Q: What does DFT (r2SCAN) give for N bound to the Ti vacancy in RuTi [#221] (remark: not checked against measurements)?
A: The log10 of the vacancies per host atom needed to trap half of the N (100 °C) is -6.8, the log10 of the vacancies per host atom needed to trap half of the N (400 °C) is -4.2 and the log10 of the vacancies per host atom needed to trap half of the N (800 °C) is -3.0.

Q: What does r²SCAN+rVV10 on rescaled r²SCAN geometries give for N trapped at a vacancy of Si in NiSi2 [Fm-3m] (remark: not checked against measurements)?
A: The log10 of the vacancies per host atom needed to trap half of the N (100 °C) is -3.3, the log10 of the vacancies per host atom needed to trap half of the N (400 °C) is -2.0 and the log10 of the vacancies per host atom needed to trap half of the N (800 °C) is -1.4.

Task: estimate the r²SCAN+rVV10 on rescaled r²SCAN geometries result for N bound to the C vacancy in Ta₂C [#164] (remark: not checked against measurements).
Answer: log10 of the vacancies per host atom needed to trap half of the N (100 °C) -44.1, log10 of the vacancies per host atom needed to trap half of the N (400 °C) -24.7 and log10 of the vacancies per host atom needed to trap half of the N (800 °C) -15.7